Calculated properties

Within r²SCAN on r²SCAN+rVV10 geometries, a surface Al atom (bonded to F and 3 O; 1.6 Å below the adsorbate-free surface's top heavy atom) beside intact adsorbed aniline on amorphous Al$_{2}$O$_{3}$ with 7.2 F atoms/nm² (coverage 0.90 × 10¹⁴ cm⁻²) (remark: one small patch, and a learned potential made the glass; the surface is metastable, as it has a lower form; a bond of the surface opens) is found to have an initial-state Bader charge of Al (no core hole) of 2.49 e and a Bader charge of Al with the core hole (hole charge included) of 2.95 e.